Q: What does HSE06 give for a neutral Ir vacancy (next to 12 Ir) in Ir3Pt [P4/mmm] (48-atom cell, Ir-rich) (remark: doubtful: it includes the strain energy of another functional's geometry)?
A: The defect formation energy is 2.1 eV.

Q: What does PET-MAD-S 1.6 (machine-learned potential) give for a neutral V vacancy (site 1 of 4) in V15Ru [Pm-3m] (32-atom cell, Ru-rich)?
A: The defect formation energy is 3.3 eV.

Q: What does PBEsol give for a neutral Pb monovacancy (next to 6 Se) in Pb3Se2Te [P-3m1] (24-atom supercell, referenced to the pure elements)?
A: The defect formation energy is 2.2 eV.

Q: What does PBEsol give for neutral Se on the S site (site 1 of 2) in Cd8S3Se3Te2 [Pm] (32-atom supercell, referenced to the pure elements)?
A: The defect formation energy is 0.1 eV.

Task: estimate the HSE06 result for neutral Ni on the Cu site in Ru2NiCuAl2 [P4mm] (24-atom supercell, referenced to the pure elements) (remark: doubtful: it includes the strain energy of another functional's geometry).
Answer: defect formation energy -0.1 eV

Q: What does r2SCAN give for neutral As on the Al site (site 5 of 6) in Al6AsSb5 [Cm] (48-atom supercell, referenced to the pure elements)?
A: The defect formation energy is 1.8 eV.

Q: What does r²SCAN+SOC give for a neutral Y monovacancy (14-fold site) in Y4AuAl3 [P4/mmm] (32-atom supercell, referenced to the pure elements) (remark: doubtful: it includes the strain energy of another functional's geometry)?
A: The defect formation energy is 1.6 eV.

Task: estimate the PET-OMAD-S (machine-learned potential) result for the neutral Al self-interstitial in Sr2Zn7Al [P-4m2] (30-atom supercell, referenced to the pure elements).
Answer: defect formation energy 1.1 eV

Q: What does r2SCAN give for a neutral O vacancy in Sr3LaFe4O12 [Im-3m] (40-atom cell, from the pure elements)?
A: The defect formation energy is 2.4 eV.

Task: estimate the r²SCAN+SOC result for the neutral Sc self-interstitial in Sc8RuCu2 [P-1] (33-atom supercell, referenced to the pure elements) (remark: doubtful: it includes the strain energy of another functional's geometry).
Answer: defect formation energy 2.8 eV

Task: estimate the HSE06 result for a neutral Al monovacancy in Cu2InAlO4 [Pmma] (32-atom supercell, referenced to the pure elements) (remark: doubtful: it includes the strain energy of another functional's geometry).
Answer: defect formation energy 10.9 eV

Task: estimate the PET-MAD-S 1.6 (machine-learned potential) result for neutral Pt on the Se site (next to 3 Sn) in SnPtSe4 [P-3m1] (24-atom supercell, referenced to the pure elements) (remark: doubtful: it includes the strain energy of another functional's geometry).
Answer: defect formation energy 1.5 eV